According to r2SCAN meta-GGA, Cu (copper) (Fm-3m) (under (111)[11-2] shear, all other stress components relaxed) has a distance between the Cu-Cu neighbours that the load stretches most (at 0% shear strain) of 2.527 Å, a distance between the Cu-Cu neighbours that the load stretches most (at 1.4% shear strain) of 2.541 Å, a distance between the Cu-Cu neighbours that the load stretches most (at 3.5% shear strain) of 2.563 Å, a distance between the Cu-Cu neighbours that the load stretches most (at 7% shear strain) of 2.601 Å, a distance between the Cu-Cu neighbours that the load stretches most (at 10.5% shear strain) of 2.639 Å and a distance between the Cu-Cu neighbours that the load stretches most (at 12.2% shear strain) of 2.659 Å.